DFT results

Calculations on Y2Au3Zn (space group R-3m) with PBEsol yield a density of states within about 0.2 eV of the Fermi level of 0.693 states/eV per atom, a shear modulus (Hill average) of 35.49 GPa, a Young's modulus (Hill average) of 96.09 GPa, an elastic constant C11 of 152.7 GPa, an elastic constant C12 of 82.88 GPa and an elastic constant C13 of 83.99 GPa.

Calculations on TiRh5 (space group Cmmm) (uniaxial [001] strain of +2%, laterally clamped) with WC yield a density of states within about 0.2 eV of the Fermi level of 1.129 states/eV per atom.

Calculations on CaLaPdAu (space group Amm2) with HSEsol yield a density of states within about 0.2 eV of the Fermi level of 0.521 states/eV per atom and a mean Fermi velocity of 4.858 10⁵ m/s.

Calculations on Ti4Mn (space group I4/m) with TASK yield a density of states within about 0.2 eV of the Fermi level of 1.031 states/eV per atom.

Calculations on Hf3ZrCN3 (space group Pm-3m) with r2SCAN yield a density of states within about 0.2 eV of the Fermi level of 0.265 states/eV per atom, a shear modulus (Hill average) of 186.1 GPa, a Young's modulus (Hill average) of 455.9 GPa, an elastic constant C11 of 579.3 GPa, an elastic constant C12 of 124.8 GPa and an elastic constant C44 of 162.8 GPa.

With rev-vdW-DF2, we obtain for La2CuSi (space group Pmm2) (keeping the La2CuAl lattice) a density of states within about 0.2 eV of the Fermi level of 0.756 states/eV per atom and a mean Fermi velocity of 2.449 10⁵ m/s.

With LDA, we obtain for CaMgLa2 (space group Pmm2) a density of states within about 0.2 eV of the Fermi level of 1.140 states/eV per atom and a mean Fermi velocity of 2.930 10⁵ m/s.

Calculations on ScZrTi2Sb2 (space group I4mm) with r2SCAN yield a density of states within about 0.2 eV of the Fermi level of 0.772 states/eV per atom.

With revTPSS, we obtain for L12 TiPd3 a density of states within about 0.2 eV of the Fermi level of 0.529 states/eV per atom and a mean Fermi velocity of 2.162 10⁵ m/s.

With LAK, we obtain for Ta2WTiC4 (space group Cmmm) a density of states within about 0.2 eV of the Fermi level of 0.291 states/eV per atom.

Calculations on RuSi2 (space group I4/mcm) with LDA yield a density of states within about 0.2 eV of the Fermi level of 0.421 states/eV per atom.

With optB86b-vdW, we obtain for Sc2C (discandium carbide) (space group Pnnm) a density of states within about 0.2 eV of the Fermi level of 1.026 states/eV per atom.

With r2SCAN, we obtain for Zr4Si2CN (space group P-3m1) a density of states within about 0.2 eV of the Fermi level of 0.363 states/eV per atom, a shear modulus (Hill average) of 97.66 GPa, a Young's modulus (Hill average) of 244.8 GPa, an elastic constant C11 of 263.4 GPa, an elastic constant C12 of 94.99 GPa and an elastic constant C13 of 121.0 GPa.

Calculations on ZnSiAs2 (zinc silicon arsenide) (space group R3m) ((11-20) plane strained biaxially by -2%) with r2SCAN yield a density of states within about 0.2 eV of the Fermi level of 0.096 states/eV per atom, an energy relative to the unstrained cell of 6.620 meV/atom and a mean in-plane stress, positive in tension of -2.551 GPa.

Calculations on CaFe2Al3 (space group P4/mmm) (+3.38% shear strain between [110] and [001]) with r²SCAN+SOC yield a density of states within about 0.2 eV of the Fermi level of 0.504 states/eV per atom, a largest spin moment on one atom of 2.396 μB and a largest orbital moment on one atom, in size of 0.063 μB.

With LDA, we obtain for HfSb2 (hafnium diantimonide) (space group I4/mcm) a density of states within about 0.2 eV of the Fermi level of 0.248 states/eV per atom.

With r²SCAN+D3(BJ)+SOC, we obtain for La3SbTe2 (space group Immm) a density of states within about 0.2 eV of the Fermi level of 0.547 states/eV per atom.

With HSEsol+SOC, we obtain for AuInS4 (space group C2/m) a density of states within about 0.2 eV of the Fermi level of 0.191 states/eV per atom.

With HISS, we obtain for Zn2C (space group P63/mmc) a density of states within about 0.2 eV of the Fermi level of 0.192 states/eV per atom, an elastic constant C11 of 175.0 GPa, an elastic constant C12 of -5.05 GPa, an elastic constant C13 of 1.28 GPa, an elastic constant C33 of 38.45 GPa and an elastic constant C44 of -12.22 GPa.

Calculations on ZrNbAl6 (space group C2/m) with PBEsol yield a density of states within about 0.2 eV of the Fermi level of 0.289 states/eV per atom, a shear modulus (Hill average) of 97.96 GPa, a Young's modulus (Hill average) of 231.1 GPa, a Poisson's ratio (Hill average) of 0.179, a longitudinal speed of sound in a polycrystal of 7.576 km/s and a transverse speed of sound in a polycrystal of 4.735 km/s.

With r2SCAN, we obtain for In2CoNiSb2 (space group R3m) (+0.5% biaxial strain in the (10-10) plane) a density of states within about 0.2 eV of the Fermi level of 0.305 states/eV per atom, an energy relative to the unstrained cell of 0.481 meV/atom and a mean in-plane stress, positive in tension of 0.784 GPa.

With HSE06, we obtain for HfCoNiSi3 (space group R3m) ((0001) plane strained biaxially by -1%) a density of states within about 0.2 eV of the Fermi level of 0.248 states/eV per atom, an energy relative to the unstrained cell of 2.598 meV/atom and a mean in-plane stress, positive in tension of -2.829 GPa.

With HSE06, we obtain for W2MnRu (space group Fm-3m) a density of states within about 0.2 eV of the Fermi level of 0.707 states/eV per atom, a spin polarisation near the Fermi level of 14.60 % and a largest spin moment on one atom of 3.454 μB.

With PBEsol, we obtain for Pd2CuIn (space group I4/mmm) a density of states within about 0.2 eV of the Fermi level of 0.247 states/eV per atom, a mean Fermi velocity of 10.20 10⁵ m/s, a shear modulus (Hill average) of 53.27 GPa, a Young's modulus (Hill average) of 144.2 GPa, an elastic constant C11 of 210.1 GPa and an elastic constant C12 of 130.8 GPa.